Computed values

Q: What does DFT-PBEsol give for the (1 1 0) Pt5Pd3 surface (space group P4/mmm) (9.8 Å film)?
A: The surface energy is 2.17 J/m2.

Task: estimate the rev-vdW-DF2 result for the (001) surface of Hf2TaNbGe2 (space group Immm) (22.0 Å film) (remark: doubtful: it includes the strain energy of another functional's geometry).
Answer: surface energy 2.07 J/m2

Q: What does HISS give for the (11-20) Mg2YPd4Al surface (space group R-3m) (4.5 Å film) (remark: doubtful: it includes the strain energy of another functional's geometry)?
A: The surface energy is 1.13 J/m2.

Q: What does optB86b-vdW give for the (1 0 0) Mg8Bi surface (space group I4/mmm) (9.7 Å film) (remark: doubtful: it includes the strain energy of another functional's geometry)?
A: The surface energy is 0.77 J/m2.

Task: estimate the DFT-HSE06 result for the (1 1 0) HfVAu4 surface (space group P4/mmm) (7.4 Å film) (remark: doubtful: it includes the strain energy of another functional's geometry).
Answer: surface energy 1.18 J/m2

Task: estimate the DFT-HSE06 result for the (0 1 0) In2GaP2Sb surface (space group Imm2) (6.3 Å film).
Answer: surface energy 0.71 J/m2

Task: estimate the rev-vdW-DF2 result for the (10-10) surface of Sc6AgTe2 (space group P-62m) (20.2 Å film) (remark: doubtful: it includes the strain energy of another functional's geometry).
Answer: surface energy 1.07 J/m2

Task: estimate the HISS result for the (11-20) surface of BeZn3Se4 (space group R3m) (9.7 Å film) (remark: doubtful: it includes the strain energy of another functional's geometry).
Answer: surface energy 0.38 J/m2

Task: estimate the r²SCAN+SOC result for the (10-10) surface of Nb2RhAl3 (space group P63/mmc) (13.5 Å film).
Answer: surface energy 1.99 J/m2

Q: What does DFT-r2SCAN give for the (110) surface of Ti4FeNi (space group P4/mmm) (8.4 Å film)?
A: The surface energy is 2.14 J/m2.

Q: What does DFT-r2SCAN give for the (0 1 0) Ge2Bi2Se5 surface (space group Cm) (8.6 Å film)?
A: The surface energy is 0.22 J/m2.

Q: What does DFT-HSE06 give for the (110) surface of Hf2ZrNi (space group P4/mmm) (4.5 Å film) (remark: doubtful: it includes the strain energy of another functional's geometry)?
A: The surface energy is 1.58 J/m2.

Task: estimate the optB86b-vdW result for the (110) surface of Ge4SeTe3 (space group P2/c) (10.4 Å film) (remark: doubtful: it includes the strain energy of another functional's geometry).
Answer: surface energy 0.40 J/m2

Task: estimate the DFT-r2SCAN result for the (0 1 0) LaRhSi2 surface (space group P2_1/m) (8.2 Å film).
Answer: surface energy 1.26 J/m2

Q: What does DFT-r2SCAN give for the (1 0 0) TiRhCu2 surface (space group I4/mmm) (3.6 Å film)?
A: The surface energy is 2.10 J/m2.

Task: estimate the DFT-r2SCAN result for the (0 0 1) ZrRuIn surface (space group Cmcm) (11.0 Å film).
Answer: surface energy 1.67 J/m2